the reaction CNC(CH3)NC* → CH3CNC* + CN* on Ru(0001) by r2SCAN+rVV10//rev-vdW-DF2 (remark: not checked against measurements) → reaction energy with each species adsorbed separately 0.21 eV
decomposition of surface-bound SiH2I to surface-bound SiH2 and iodine adatom on Mo(321) by RPBE//rev-vdW-DF2 (remark: not checked against measurements) → reaction energy with each species adsorbed separately -1.76 eV
a-SiO2 with a surface OH coverage of 4.1 per nm², reaction OH* + BuNH2 → C4H10N* + H2O (BuNH2 = butylamine), 1.45 nm² cell by r2SCAN+rVV10 (remark: not checked against measurements; one patch of a glass that a learned potential made; the slab has a lower form) → ΔE_rxn (separated reactants → separated products) 0.26 eV, ΔE_rxn (separated reactants → separated products, surface annealed) 0.15 eV